r²SCAN run on HgLi₂Cl₄ (Fd3̄m) finished: clamped-ion permittivity ε∞ computed with the r2SCAN functional = 3.38